DFT results

| compound | symmetry | case | method | remark | result |
|---|---|---|---|---|---|
| indium monoarsenide (InAs) | - | nitrogen at an interstitial site (N_i) | r2SCAN+rVV10 with HSE06 band edges | a lower state may be missing; spin-orbit coupling matters here, and is left out; this method missed its lab check | transition level above valence band (+1/0) 0.29 eV; transition level below conduction band (+1/0) 0.14 eV |
| Cl/Cu(111) adlayer system with atomic Cl | - | 0.9 nm² cell | rev-vdW-DF2 | - | mean formation energy per adsorbate (1.1 per nm², against Cl2(g)) -1.97 eV; mean formation energy per adsorbate (3.3 per nm², against Cl2(g)) -1.98 eV; mean formation energy per adsorbate (4.4 per nm², against Cl2(g)) -1.99 eV; mean formation energy per adsorbate (5.5 per nm², against Cl2(g)) -1.98 eV; mean formation energy per adsorbate (6.7 per nm², against Cl2(g)) -1.95 eV; mean formation energy per adsorbate (7.8 per nm², against Cl2(g)) -1.89 eV |
| gas-phase ion-pair formation e⁻ + SnH2Me → SnH2⁺ (as loosely held pieces) + CH3⁻ + e⁻ | - | - | PBE0-D3(BJ)//ωB97X-D3(BJ) | not checked against measurements | thermochemical threshold energy at 0 K 9.59 eV |
| aqueous-phase scission of the germanium–silicon bond in GeH(SiH3)(OH)-SiH3 (a molecular model for SiGe) by the HF2⁻ ion | - | 3 further explicit waters, etchant at 1 mol/L, direct path with no adduct | LC-ωPBE-D3(BJ)/SMD//B3LYP-D4 | this method missed its lab check | Gibbs energy of the reactant complex relative to the separated reactants (25 °C) 22.8 kJ/mol; Gibbs energy of the transition state relative to the separated reactants (Ge-F forms, Ge-Si breaks and H transfer, 25 °C) 156.0 kJ/mol; Gibbs energy of the product complex relative to the separated reactants (25 °C) 1.8 kJ/mol |
| Ir(C2H4)Cp adsorbed on Al/Ir-terminated IrAl(110) | - | - | rev-vdW-DF2 | this method missed its lab check | formation energy (against Ir(s), CH4(g) and H2(g)) 6.81 eV |
| amorphous ternary oxide containing indium and gallium in a mole ratio of 1 to 1 | - | Ga atom (bonded to 4 O; 2.94 Å from the defect) at interstitial H (charge -1; as a hydroxyl; nearest metals Ga at 2.4 Å, In at 2.6 Å, In at 2.7 Å, Ga at 2.8 Å and Ga at 2.9 Å) | HSE06 on r2SCAN geometries | such values missed their lab check; a learned potential made the glass; the structure isn't a minimum in HSE06; metals trap two of the electrons, and in HSE06 such forms are almost never as stable as charge +1; includes a lasting rearrangement of the glass | quadrupole coupling C_Q of ⁷¹Ga 16.5 MHz |
| Pd5As | C2/m | r2SCAN structure, axes a < b < c | LAK | - | mean Fermi velocity 4.25 ×10⁵ m/s |
| Zr(NMe2)4 adsorbed on TiN(111), with a full layer of O in the places of the next N, and H on one O in three | - | coverage 0.62 per nm², reacted: ZrC8H26N4 (with H2 from the surface, on O) | rev-vdW-DF2 | not checked against measurements; an idealized termination; other products may be lower | reactive adsorption energy from the gas (negative if exothermic) -3.36 eV |
| Al0.25Ga0.75N grown pseudomorphically on GaN(0001) | - | N atom (bonded to 1 Al at 1.89 Å and 3 Ga at 1.95 Å; 5.1 Å from the defect's centre; 4.2 Å into the Al0.25Ga0.75N from the interface at the N face (000-1) of GaN) at an N vacancy (charge 0; spin moment 1 μB; 0.9 Å into the GaN from the interface at the N face (000-1) of GaN) in a stack | PBEsol ΔSCF on HSE06 geometries | atoms' shifts narrowly missed their lab check; one small model of the interface; the alloy is an ordered stand-in | initial-state part of the N 1s shift (relative to the same atom without the defect) 0.07 eV; final-state (screening) part of the N 1s shift (relative to the same atom without the defect) -0.02 eV |
| pristine Cu(111) against a methylated amorphous SiO2 model of SiOCH bearing 2.8 Si-CH3 and 1.4 OH groups per nm² | - | initial uptake of bis(ethylcyclopentadienyl)ruthenium after the inhibitor butylphosphonic acid (100 Pa; a layer with a one-molecule gap in each cell wherever it stays, which leaves SiOCH with none), precursor at 10 Pa | transition-state theory on optB88-vdW//r2SCAN+rVV10 (no better than guessing on published processes) | r2SCAN+rVV10 missed its lab check on sticking probabilities; first steps on ideal surfaces, not a film's selectivity; one patch of a glass that a learned potential made; the limits are for a further step that takes 1 s or no time; the slab may have a lower form; this approach missed its lab check on selectivity; uptake on Cu(111) is rough; uptake on SiOCH may be too high | lower limit of log10 of the uptake rate on Cu(111) over that on SiOCH (150 °C) -14.4; upper limit of log10 of the uptake rate on Cu(111) over that on SiOCH (150 °C) -10.7 |
| gallium mononitride (GaN) | - | bismuth substitutional on gallium (BiGa), neutral, averaged over directions | r2SCAN + T-matrix and Boltzmann transport | this method missed its lab check | threshold defect concentration (lowering the lattice thermal conductivity at 300 K by 10%) 1.5e+18 cm⁻³; threshold defect concentration (lowering the lattice thermal conductivity at 300 K by 50%) 3.8e+19 cm⁻³ |
| (Y,Ti):Hf0.5Zr0.5O2, tetragonal P42/nmc, 12.5% Y plus 6.25% Ti cation-site substitution with compensating vacancies on 3.12% of O sites | - | stress-free, one quasi-random Hf13Zr13Y4Ti2O62 cell | GGA-PBEsol | the same calculation in r2SCAN+rVV10 missed its lab check; the tetragonal cell is distorted, and is tetragonal only on average | mean static permittivity (at fixed strain) 34.0; lowest principal static permittivity (at fixed strain) 22.8; middle principal static permittivity (at fixed strain) 37.0; highest principal static permittivity (at fixed strain) 42.0 |
| clean Ge(100)-p(2×2) surface with asymmetric dimers | - | Mo atom (bonded to 2 O and 2 Cl, and to Ge of the surface) of intact adsorbed MoO2Cl2, coverage 0.78 per nm² | r2SCAN on r2SCAN+rVV10 geometries | - | Bader charge of Mo (ground state) 2.14 e |
| ZrBe5 | P6/mmm | r2SCAN structure | HSE | - | ballistic conductance per area (across the (0001) plane) 0.352 ×10¹⁵ S/m²; ballistic conductance per area (across the (10-10) plane) 0.393 ×10¹⁵ S/m²; ballistic conductance per area (across the (11-20) plane) 0.392 ×10¹⁵ S/m²; ballistic conductance per area (across the (10-11) plane) 0.381 ×10¹⁵ S/m² |
| gas-phase reaction TaF4Br → TaF4 + Br | - | - | a collision-limit estimate on PBE0-D3(BJ) | not checked against measurements | log10 of an upper bound on the high-pressure rate constant in s⁻¹ (200 °C) -20.9; log10 of an upper bound on the high-pressure rate constant in s⁻¹ (300 °C) -14.3; log10 of an upper bound on the high-pressure rate constant in s⁻¹ (400 °C) -9.7 |
| first transition state in the aqueous cleavage of the Si-N bond of Si(OH)3-NH2 (a cluster model of silicon nitride) by acid hydrolysis with H3O⁺ | - | 4 further explicit waters, etchant at 1 mol/L, associative path; at this point: Si-O forms | ωB97M-V/SMD//B3LYP-D4 | - | Si-N Wiberg bond order (bond to the leaving group) 0.51; intrinsic atomic orbital charge on the central Si 1.90 e; intrinsic atomic orbital charge on the leaving N -0.78 e; Si-O Wiberg bond order (forming bond) 0.18 |
| an isolated pair of neutral P and Hf atoms | - | lowest electronic state found, relative to the separate atoms | scalar-relativistic PBE0 | not checked against measurements | interaction energy (0.25 Å apart) 10074.5 eV; interaction energy (0.3 Å apart) 6390.8 eV; interaction energy (0.35 Å apart) 4268.3 eV; interaction energy (0.4 Å apart) 2964.3 eV; interaction energy (0.45 Å apart) 2107.7 eV; interaction energy (0.5 Å apart) 1518.3 eV |
| amorphous multicomponent oxide with In, Ga and Zn cations in a mole ratio of 3:1:2 | - | O atom (neighbours Zn at 1.84 Å (which has 3 O), Zn at 1.97 Å (4 O), In at 2.00 Å (4 O); 3.33 Å from the defect) at an O vacancy (charge +1; the missing O was bonded to 1 In, 1 Ga and 2 Zn; nearest metals In at 1.8 Å, Zn at 2.2 Å, Zn at 2.6 Å, Ga at 3.0 Å and Ga at 3.6 Å) | r²SCAN | a learned potential made the glass; this form is never the stable one in HSE06 | net s spin on the atom (in its PAW sphere) 0.002 electrons; net p spin on the atom (in its PAW sphere) 0.047 electrons |
| lone Pb atom on a substrate-free pristine 1H-MoTe2 single layer | - | - | HSE06+rVV10 on r2SCAN+rVV10 geometries | not checked against measurements | barrier to pass through the sheet from where it lands 2.82 eV |
| amorphous multicomponent oxide with In, Ga and Zn cations in a mole ratio of 5:1:3 | - | metal with a share of the trapped electrons at an O vacancy holding one H (charge -1; with two electrons trapped on metals) | LAK on r2SCAN geometries | such values missed their lab check, which had only other elements; a learned potential made the glass; most sites may ionize in a larger cell; most sites are probably less stable than at charge +1 | size of the quadrupole coupling C_Q of ¹¹⁵In (mean over 10 sites where that is In) 267 MHz; size of the quadrupole coupling C_Q of ¹¹⁵In (lowest of 10 sites where that is In) 82 MHz; size of the quadrupole coupling C_Q of ¹¹⁵In (highest of 10 sites where that is In) 431 MHz; scatter (1σ) of the size of the quadrupole coupling C_Q of ¹¹⁵In (over 10 sites where that is In) 112 MHz; size of the quadrupole coupling C_Q of ¹¹⁵In (mean over the 3 sites where it's bonded to 4 O) 230 MHz; size of the quadrupole coupling C_Q of ¹¹⁵In (mean over the 4 sites where it's bonded to 5 O) 189 MHz |
| gas-phase ion-pair formation e⁻ + Ti(MeCp)Cl3 → TiCl3⁻ + MeCp⁺ + e⁻ | - | - | ωB97M-V//ωB97X-D3(BJ) | not checked against measurements; a ground state's spin is unsure | thermochemical threshold energy at 0 K 8.80 eV |
| unsupported 8-cation-layer (011) slab cleaved from ferroelectric o-HfO2 (Pca21) | - | polar axis c, with 2 × (F⁻ added on the positive face and O replaced by F on the negative face) per 37 Å² cell | r2SCAN+rVV10 | not checked against measurements; includes the effect of the field from its faces' net charge; it may have no barrier to the lower form; only metastable | excess stress per face along the cell's 5.22 Å edge (positive if tensile) -2.31 N/m; excess stress per face perpendicular to the cell's 5.22 Å edge (positive if tensile) 3.49 N/m; magnitude of the shear excess stress per face along the cell's 5.22 Å edge 0.01 N/m |
| gas-phase dissociative electron attachment e⁻ + AsCl2(SMe) → AsCl2⁻ + SMe | - | - | r2SCAN-D4//ωB97X-D3(BJ) | not checked against measurements; a ground state's spin is unsure | thermochemical threshold energy at 0 K 0.81 eV |
| reaction Al(acac)(CH3)2* → Al(acac)(CH3)* + CH3* on Co(0001) | - | acac: acetylacetonate | harmonic transition-state theory on RPBE//rev-vdW-DF2 | no saddle, as the path falls straight to the products; the reactant is unbound in this method, so this means little | log10 of the forward rate constant in s⁻¹ (200 °C) 11.6; log10 of the forward rate constant in s⁻¹ (300 °C) 11.8; log10 of the forward rate constant in s⁻¹ (400 °C) 11.9 |
| amorphous multicomponent oxide with In, Ga and Zn cations in a mole ratio of 1:2:1 | - | Ga atom (neighbours O at 1.79, 1.81 and 1.86 Å; nearest metal Ga at 2.78 Å; 1.91 Å from the defect) at an O vacancy (charge +1; the missing O was bonded to 2 Ga and 1 Zn; nearest metals Ga at 1.9 Å, Zn at 1.9 Å, Ga at 1.9 Å, Ga at 3.1 Å and Ga at 3.3 Å) | HSE06 on r2SCAN geometries | a learned potential made the glass; the structure isn't a minimum in HSE06; this form is never the stable one in HSE06 | net s spin on the atom (in its PAW sphere) 0.026 electrons; net p spin on the atom (in its PAW sphere) 0.049 electrons; net d spin on the atom (in its PAW sphere) 0.009 electrons |
| bare (100) facet of NiO | - | reaction Ni(acac)* + Hacac(g) → Ni(acac)2* + H* (on O) at a top Ni atom (originally bonded to 5 O), 1.38 nm² cell | rev-vdW-DF2//r2SCAN+rVV10 | not checked against measurements; crowded by its periodic images | reaction energy of the ligand's uptake -1.19 eV |
| reaction 4/3 CoAl(s) + CoCp(CO)2(g) → 2/3 Al2O3(s) + 7/3 Co(s) + 23/4 C(s) + 5/4 CH4(g) | - | - | optB88-vdW//rev-vdW-DF2 | this method missed its lab check, putting depositions too far uphill | electronic reaction energy -8.74 eV; reaction free energy with each gas at 1 bar (200 °C) -8.26 eV; reaction free energy with each gas at 1 bar (300 °C) -8.15 eV; reaction free energy with each gas at 1 bar (400 °C) -8.04 eV |
| amorphous In-Ga-Zn oxide (In:Ga:Zn = 2:3:1) | - | O atom (bonded to 1 In, 1 Ga and 1 Zn; 3.63 Å from the defect) at interstitial H (charge +1; as a hydroxyl; nearest metals Ga at 2.6 Å, Zn at 2.6 Å, Ga at 2.6 Å, Ga at 2.9 Å and Ga at 3.3 Å) | LAK on r2SCAN geometries | such values missed their lab check; a learned potential made the glass | quadrupole coupling C_Q of ¹⁷O -4.95 MHz |
| the reaction CH3OH* → CH2OH* + H* on Pt(111) | - | - | optB88-vdW//rev-vdW-DF2 | not checked against measurements | reaction energy (each species adsorbed separately) -0.17 eV |
| N on O's site in amorphous In-Zn oxide (In:Zn = 5:1) | - | at an O site originally bonded to In at 2.09 Å, In at 2.14 Å, In at 2.19 Å | HSE | a learned potential made the glass; not checked against measurements, and a related check on crystals missed; a single hole may be bound too weakly; one site in one model | effective correlation energy U -0.36 eV |
| Ir | Fm-3m | Al on Ir's site at the intrinsic stacking fault on (111) | RPBE on r2SCAN geometries | not checked against measurements | segregation energy (on the site nearest the fault plane, negative if bound) -0.275 eV |
| gaseous AlMeBr2 | - | name: dibromo(methyl)aluminium | PBE0-D3(BJ)//ωB97X-D3(BJ) | - | vertical ionization energy 10.28 eV; adiabatic ionization energy 9.84 eV |